Simulation summary

rev-vdW-DF2 gives the band of the skeletal bend at CH bonded to two C (mixed with the C-C stretch of CH bonded to two C; skeletal bend at C bonded to two C and Si; the highest in wavenumber of 3 such; one mode per cell) at the reacting site after the step O-H* + SiPh(OMe)3 → O-SiPh(OMe)2* + MeOH on OH-terminated amorphous SiO$_2$ (4.1 OH nm⁻²) (lateral cell size 1.5 nm²) (remark: such values missed their lab check in r2SCAN+rVV10; one small patch, and a learned potential made the glass; the product may have lower forms) a wave number (harmonic) of 989 cm-1.

rev-vdW-DF2 gives the band of the skeletal bend at N bonded to two C and Hf (mixed with the skeletal bend at Hf bonded to three N and O; 2 modes per cell) at the reacting site after the step O-H* + Hf(NEtMe)4 → O-Hf(NEtMe)3* + HNEtMe on fully passivated Si(100)-2×1 with one OH on each dimer atom along one side of the row and one H on each along the other (lateral cell size 1.2 nm²) (remark: the product may have lower forms) an intensity-weighted average harmonic wavenumber of 421 cm-1.

GGA-PBEsol predicts that the band of the antisymmetric Si-N stretch of NH bonded to two Si (one mode per cell) at the reacting site before the step N-H* + MoCl5 → N-MoCl4* + HCl on NH$_2$/NH-terminated β-Si$_3$N$_4$(0001) (6.0 NH$_2$ nm⁻², 6.0 NH nm⁻²) (lateral cell size 1.5 nm²) (remark: such values missed their lab check in r2SCAN+rVV10; less sure, as it couples to atoms that were held) has a wave number (harmonic) of 931 cm-1.

RPBE at r²SCAN's lattice predicts that the nitrogen interstitial complexed with the nitrogen interstitial in monoclinic HfO$_2$ (P2$_1$/c, #14) (charge +4, Ci symmetry, local vibrational mode: the highest of 5, shared by the defect's N and N) (remark: its lab check passed, but had no case like this) has a wave number within the harmonic approximation of 996 cm-1.